Calculated properties

With HISS, we obtain for C on Si's site near the interface of nitrided SiO2 on the polar faces of 4H-SiC (3.2 Å into the 4H-SiC from interface 1, the Si face, (0001), of 4H-SiC against nitrided SiO2, at a site bonded to 4 C) (remark: one site in one model; shallow levels aren't counted) a q(E_F = E_VBM), 4H-SiC of 1 e and a stable charge state for E_F at the 4H-SiC conduction band minimum of -1 e.